Simulation summary

According to r2SCAN meta-GGA, monoclinic Co₄NiPt₄Cu (space group #8) has a DOS near EF (about ±0.2 eV) of 0.814 states/eV per atom, an electron spin polarization in an energy window around EF of -60.42 % and a maximum atom-resolved spin moment of 2.150 Bohr magnetons.

According to DFT (PBEsol), orthorhombic RuNiCu (space group #44) (at 5 GPa) has a DOS near EF (about ±0.2 eV) of 1.462 states/eV per atom and a mean Fermi velocity ⟨vF⟩ of 2.096 10⁵ m/s.

According to BEEF-vdW, tetragonal ZrWGe (space group #139) has a DOS near EF (about ±0.2 eV) of 0.471 states/eV per atom.

According to MS-PBEl, hexagonal Ti₆HfAl (space group #187) has a DOS near EF (about ±0.2 eV) of 0.844 states/eV per atom.

At the DFT (PBEsol) level, tetragonal EuNiGe₃ (space group #107) (lattice parameters set to EuPtGe₃ values) (remark: doubtful: the average over energy may be far from the value at the Fermi level itself, and can even change the other way) shows a DOS near EF (about ±0.2 eV) of 0.822 states/eV per atom and an electron spin polarization in an energy window around EF of 55.02 %.

According to HSE06 hybrid DFT, GdSc2ZnN (space group P4/mmm) (at 2.5 GPa) has a DOS near EF (about ±0.2 eV) of 0.449 states/eV per atom, an electron spin polarization in an energy window around EF of -32.43 % and a maximum atom-resolved spin moment of 7.030 Bohr magnetons.

At the DFT (PBEsol) level, ErRhIn5 (space group P4/mmm) shows a DOS near EF (about ±0.2 eV) of 1.505 states/eV per atom, an electron spin polarization in an energy window around EF of -79.38 % and a maximum atom-resolved spin moment of 2.411 Bohr magnetons.

According to r2SCAN meta-GGA, V6WSi (space group Pm-3) has a DOS near EF (about ±0.2 eV) of 0.746 states/eV per atom, a G_Hill of 83.51 GPa, an E_Hill of 221.1 GPa, a second-order elastic constant C11 of 316.1 GPa, a second-order elastic constant C12 of 155.6 GPa and a second-order elastic constant C44 of 85.76 GPa.

At the vdW-DF-cx level, orthorhombic Ni₂S (space group #63) shows a DOS near EF (about ±0.2 eV) of 1.022 states/eV per atom.

According to HISS+SOC, tetragonal Ba₂Pt₃CuSn₄ (space group #115) (uniaxial [001] strain of +4.5%, laterally clamped) has a DOS near EF (about ±0.2 eV) of 0.416 states/eV per atom.

According to r2SCAN meta-GGA, tetragonal Ba₂NiP₂ (space group #139) (remark: doubtful: the average over energy may be far from the value at the Fermi level itself, and can even change the other way) has a DOS near EF (about ±0.2 eV) of 0.245 states/eV per atom.

According to DFT (PBEsol), monoclinic Co₄PdFe (space group #8) has a DOS near EF (about ±0.2 eV) of 1.047 states/eV per atom, an electron spin polarization in an energy window around EF of -69.54 % and a maximum atom-resolved spin moment of 2.546 Bohr magnetons.

According to optB88-vdW, Zr3TiNb2Ge4 (space group Amm2) (+6.75% shear strain between [001] and [010]) has a DOS near EF (about ±0.2 eV) of 0.506 states/eV per atom.

At the DFT-LDA level, hexagonal FeMg₂Al₃Ga₃ (space group #189) shows a DOS near EF (about ±0.2 eV) of 0.556 states/eV per atom.

At the r2SCAN meta-GGA level, tetragonal Ag₂TlSe₂ (space group #139) shows a DOS near EF (about ±0.2 eV) of 0.700 states/eV per atom.

According to HSE06 hybrid DFT, tetragonal Mg₃Cu₄In (space group #139) has a DOS near EF (about ±0.2 eV) of 0.196 states/eV per atom.

At the WC level, monoclinic GeSn₈C (space group #8) shows a DOS near EF (about ±0.2 eV) of 0.136 states/eV per atom.

According to DFT (PBEsol), rhombohedral YCuO₃ (space group #167) ((0001) biaxial strain, ε = -0.8%) has a DOS near EF (about ±0.2 eV) of 0.234 states/eV per atom, an elastic strain energy of 1.651 meV/atom and an average in-plane normal stress (+ tensile, − compressive) of -2.744 GPa.

At the mBEEF level, CoCu2 (space group P-3m1) (+3% biaxial strain in the (0001) plane, other dimensions held) (remark: doubtful: the run may have ended in a false, metastable or unconverged electronic or spin state) shows a DOS near EF (about ±0.2 eV) of 0.642 states/eV per atom, a mean Fermi velocity ⟨vF⟩ of 4.460 10⁵ m/s, an electron spin polarization in an energy window around EF of -53.01 % and a maximum atom-resolved spin moment of 1.767 Bohr magnetons.

At the HSE06 hybrid DFT level, monoclinic HfTi₅Sn₂O (space group #8) (lattice parameters set to Ti₅CrSn₂O values) shows a DOS near EF (about ±0.2 eV) of 0.532 states/eV per atom.

At the r2SCAN meta-GGA level, tetragonal ScPt₂Ga₇ (space group #139) shows a DOS near EF (about ±0.2 eV) of 0.252 states/eV per atom.

According to WC, cubic K₂LaRuO₆ (space group #225) has a DOS near EF (about ±0.2 eV) of 0.450 states/eV per atom.

At the DFT-LDA level, tetragonal FePtPdMn (space group #119) (remark: not the ground state) shows a DOS near EF (about ±0.2 eV) of 1.089 states/eV per atom, a mean Fermi velocity ⟨vF⟩ of 2.644 10⁵ m/s, an electron spin polarization in an energy window around EF of -28.42 % and a maximum atom-resolved spin moment of 3.349 Bohr magnetons.

At the optB88-vdW level, monoclinic Sr₂Mo₂CP₂ (space group #12) (lattice parameters set to Sr₂Mn₂CP₂ values) shows a DOS near EF (about ±0.2 eV) of 0.598 states/eV per atom.

At the AM05 level, tetragonal HfZr₂Ag (space group #123) ((110) biaxial strain, ε = -2%) shows a DOS near EF (about ±0.2 eV) of 0.827 states/eV per atom and a mean Fermi velocity ⟨vF⟩ of 2.923 10⁵ m/s.

At the DFT (PBEsol) level, orthorhombic ScGa₂ (space group #63) shows a DOS near EF (about ±0.2 eV) of 0.570 states/eV per atom.

According to LDA (VWN), Sr2Pd3MgBi4 (space group P-4m2) (remark: doubtful) has a DOS near EF (about ±0.2 eV) of 0.348 states/eV per atom.

At the r2SCAN meta-GGA level, monoclinic Y₃Te₂S₂ (space group #12) shows a DOS near EF (about ±0.2 eV) of 0.370 states/eV per atom.

According to DFT (PBEsol), tetragonal LaAgGa₂Al (space group #119) has a DOS near EF (about ±0.2 eV) of 0.255 states/eV per atom, a G_Hill of 53.84 GPa, an E_Hill of 133.9 GPa, a second-order elastic constant C11 of 146.0 GPa, a second-order elastic constant C12 of 45.69 GPa and a second-order elastic constant C13 of 61.86 GPa.

According to DFT (PBEsol), tetragonal Ni₄Al (space group #87) has a DOS near EF (about ±0.2 eV) of 1.377 states/eV per atom.

According to r2SCAN meta-GGA, Nb6FeBi2 (space group P-62m) has a DOS near EF (about ±0.2 eV) of 0.727 states/eV per atom.

At the mBEEF level, Au2CuSn4 (space group C2/m) (at 1 GPa) shows a DOS near EF (about ±0.2 eV) of 0.310 states/eV per atom.